{"compound": "CuAgGa2", "space_group": "R3m, #160", "method": "r2SCAN", "unscreened plasma energy of free electrons [eV]": 8.40, "least unscreened plasma energy over polarisations [eV]": 7.72, "lowest plasmon [eV]": 12.80, "plasmonic quality −ε1/ε2 at 633 nm": 1.2, "sunlight absorbed by an opaque piece [%]": 19, "daylight through a 10 nm film [%]": 19}